Computed values

Formula	Symmetry	System	Theory	Result
Fe5Ni3B4	Amm2	neutral Fe-on-Ni antisite (next to 4 B, 5 Fe and 6 Ni), 36-atom cell, from the pure elements	PET-OMat-S (machine-learned potential)	formation energy E_f -0.23 eV
MnNi14As	#123	-	DFT (r2SCAN)	a 4.975 angstrom; c 7.030 angstrom
W2MoSiC4	#156	(11-20) facet, 4.7-Å-thick slab	SevenNet-l3i5 (machine-learned potential)	E_surf 2.19 J/m^2
Zr10CrSb4As	#5	neutral As antisite on the Sb site (As_Sb), periodic cell with 32 atoms	MGGAC	electronic density of states near the Fermi level (within about 0.4 eV) 0.775 states/eV per atom